Compound; Symmetry; System; Theory; Remark; Specific surface energy [J m-2]
Co1 Cu1 Pt1; P4mm; (110) facet, 7.6 Å film; r2SCAN meta-GGA; -; 2.00
MgZrTiO5; C2/m; (100) surface, 10.0 Å film; r2SCAN meta-GGA; -; 1.45
Y3CBi; P63/mmc; (10-10) surface, 5.8 Å film; DFT-LDA; doubtful: it includes the strain energy of another functional's geometry; 0.84
GdPtSi; I41md; (100) surface, 8.2 Å film; r2SCAN meta-GGA; doubtful: it includes the strain energy of another functional's geometry; 1.55